At the SevenNet-0 (machine-learned potential) level, Ag2GaAlO4 (I-4) shows a formation energy of -1.6 eV per atom.
At the DFT (PBEsol) level, LaGaSiN (P4/nmm) shows a formation energy of -0.7 eV per atom.
According to DFT (PBEsol), barium yttrium oxide (Fd-3m) has a formation energy of -3.4 eV per atom.
According to DFT (PBEsol), SrCuH3 (Cmc21) has a formation energy of -0.4 eV per atom.
At the revTPSS level, ordered Pd4Sn0.5Ge0.5 (C2/m) (remark: doubtful: it includes the strain energy of another functional's geometry) shows a formation energy of -0.3 eV per atom.
At the optB86b-vdW level, Li2TlAsO4 (I-42m) (remark: doubtful: it includes the strain energy of another functional's geometry) shows a formation energy of -1.7 eV per atom.
At the r2SCAN meta-GGA level, Pt4NiAu (P4/mmm) (remark: doubtful) shows a formation energy of 0.0 eV per atom.
At the SCAN level, CaPdAuGa2 (I-4m2) (remark: doubtful: it includes the strain energy of another functional's geometry) shows a formation energy of -0.7 eV per atom.